| Formula | Functional | ΔE_seg per defect [eV] | Grain boundary energy (GBE) [J/m^2] | Excess volume [Å] |
|---|---|---|---|---|
| a Σ11(113) grain boundary in Ir with H in hole 2 and Si for its roomy atom | DFT (r2SCAN) | -0.608 | -0.987 | 1.52 |